DFT results

Q: What does PBE give for TaVC2 (P4/mmm)?
A: The volume is 10.3 Å³/atom.